DFT results

| crystal | method | result |
|---|---|---|
| the reaction (EtCp)* → cyclo[C(CH2CH2)CHCHCHCH]* + H* on Ru(10-11) | RPBE//rev-vdW-DF2 | activation barrier from the adsorbed reactant 0.64 eV |
| the reaction BH2Br* → BHBr* + H* on Mo(321) | RPBE//rev-vdW-DF2 | activation barrier from the adsorbed reactant 0.48 eV; energy of the transition state relative to the gas-phase reactant -1.53 eV |